First-principles data

TM gives Hf6NO in R-3 (at 3 GPa) a near-Fermi-level density of states (DOS, window half-width ≈ 0.2 eV) of 0.459 states/eV per atom.